| Compound | Symmetry | Functional | Result |
|---|---|---|---|
| CdBiSb | P-1 | r2SCAN+rVV10 | electric field gradient (EFG) Vzz at antimony nuclei -14.0 ×10²¹ V/m²; electric field gradient asymmetry η at the antimony nucleus 0.33; unsigned quadrupole coupling constant (QCC) of Sb 183 MHz; highest NQR transition frequency for Sb 53.9 MHz |
| C3H10N9NaO5 | #7 | r2SCAN+rVV10 | electric field gradient (EFG) Vzz at sodium nuclei 1.16 ×10²¹ V/m²; electric field gradient asymmetry η at the sodium nucleus 0.48; unsigned quadrupole coupling constant (QCC) of Na 2.91 MHz; highest NQR transition frequency for Na 1.51 MHz |
| AgScSnSeS2 | #63 | r2SCAN meta-GGA | electric field gradient (EFG) Vzz at tin nuclei 14.9 ×10²¹ V/m²; electric field gradient asymmetry η at the tin nucleus 0.93; electric field gradient (EFG) Vzz at selenium nuclei -16.2 ×10²¹ V/m²; electric field gradient asymmetry η at the selenium nucleus 0.21; electric field gradient (EFG) Vzz at sulfur nuclei 8.23 ×10²¹ V/m²; electric field gradient asymmetry η at the sulfur nucleus 0.16 |
| C6H10CoN2O8 | #15 | r2SCAN+U+rVV10 | electric field gradient (EFG) Vzz at nitrogen nuclei -7.94 ×10²¹ V/m²; electric field gradient asymmetry η at the nitrogen nucleus 0.38; unsigned quadrupole coupling constant (QCC) of N 3.93 MHz; highest NQR transition frequency for N 3.31 MHz; electric field gradient (EFG) Vzz at cobalt nuclei -14.9 ×10²¹ V/m²; electric field gradient asymmetry η at the cobalt nucleus 0.21 |
| cesium thallium indium fluoride CsTl2In3F12 | #166 | r2SCAN meta-GGA | electric field gradient (EFG) Vzz at indium nuclei -9.70 ×10²¹ V/m²; electric field gradient asymmetry η at the indium nucleus 0.25; unsigned quadrupole coupling constant (QCC) of In 181 MHz; highest NQR transition frequency for In 30.0 MHz |
| strontium magnesium rhenium oxide Sr4MgRe2O12 | #166 | r2SCAN meta-GGA | electric field gradient (EFG) Vzz at magnesium nuclei 0.03 ×10²¹ V/m²; electric field gradient asymmetry η at the magnesium nucleus 0.00; unsigned quadrupole coupling constant (QCC) of Mg 0.142 MHz; highest NQR transition frequency for Mg 0.043 MHz; electric field gradient (EFG) Vzz at rhenium nuclei 4.13 ×10²¹ V/m²; electric field gradient asymmetry η at the rhenium nucleus 0.00 |
| SrCuP2O7 | P21/c | r2SCAN meta-GGA | electric field gradient (EFG) Vzz at strontium nuclei -3.37 ×10²¹ V/m²; electric field gradient asymmetry η at the strontium nucleus 0.47; unsigned quadrupole coupling constant (QCC) of Sr 24.9 MHz; highest NQR transition frequency for Sr 4.07 MHz; electric field gradient (EFG) Vzz at copper nuclei -15.2 ×10²¹ V/m²; electric field gradient asymmetry η at the copper nucleus 0.01 |
| sodium barium orthovanadate (NaBaVO4) | #63 | r2SCAN meta-GGA | electric field gradient (EFG) Vzz at sodium nuclei -0.79 ×10²¹ V/m²; electric field gradient asymmetry η at the sodium nucleus 0.55; unsigned quadrupole coupling constant (QCC) of Na 1.99 MHz; highest NQR transition frequency for Na 1.04 MHz; electric field gradient (EFG) Vzz at barium nuclei 2.06 ×10²¹ V/m²; electric field gradient asymmetry η at the barium nucleus 0.81 |
| titanium copper silicide Ti4CuSi4 | #12 | r2SCAN meta-GGA | electric field gradient (EFG) Vzz at copper nuclei -2.76 ×10²¹ V/m²; electric field gradient asymmetry η at the copper nucleus 0.06; unsigned quadrupole coupling constant (QCC) of Cu 14.7 MHz; highest NQR transition frequency for Cu 7.35 MHz |
| LiLaOTe | #129 | r2SCAN meta-GGA | electric field gradient (EFG) Vzz at tellurium nuclei 2.33 ×10²¹ V/m²; electric field gradient asymmetry η at the tellurium nucleus 0.00 |
| NaTl2CuF8 | P-1 | r2SCAN+U | electric field gradient (EFG) Vzz at copper nuclei -15.5 ×10²¹ V/m²; electric field gradient asymmetry η at the copper nucleus 0.24; unsigned quadrupole coupling constant (QCC) of Cu 82.6 MHz; highest NQR transition frequency for Cu 41.7 MHz |
| La2PdAl3 intermetallic | #166 | r2SCAN meta-GGA | electric field gradient (EFG) Vzz at lanthanum nuclei 8.09 ×10²¹ V/m²; electric field gradient asymmetry η at the lanthanum nucleus 0.00; unsigned quadrupole coupling constant (QCC) of La 40.3 MHz; highest NQR transition frequency for La 8.64 MHz; electric field gradient (EFG) Vzz at palladium nuclei -0.40 ×10²¹ V/m²; electric field gradient asymmetry η at the palladium nucleus 0.00 |